When TaSn (space group P6/mmm) is calculated with r2SCAN, the volume is 23.0 Å³/atom.